DFT results

Sr5Ti2N6 [C2/c]
functional: r²SCAN+rVV10
crystallographic density Dx: 4.32 g/cm^3
signed distance to the hull of all other phases (positive above): 42 meV atom⁻¹
atomization energy per atom: 5.04 eV atom⁻¹

Ti2SnN [P63/mmc]
functional: r²SCAN
crystallographic density Dx: 6.55 g/cm^3
signed distance to the hull of all other phases (positive above): 9 meV atom⁻¹
atomization energy per atom: 5.51 eV atom⁻¹
N(EF): 0.72 per eV per atom

MgSnAsP [Cc]
functional: r²SCAN
crystallographic density Dx: 3.93 g/cm^3
signed distance to the hull of all other phases (positive above): 2 meV atom⁻¹
atomization energy per atom: 3.22 eV atom⁻¹

Ni5ZnAl2 [Pbam]
functional: r²SCAN+rVV10
crystallographic density Dx: 7.67 g/cm^3
signed distance to the hull of all other phases (positive above): -4 meV atom⁻¹
atomization energy per atom: 4.67 eV atom⁻¹
N(EF): 0.26 per eV per atom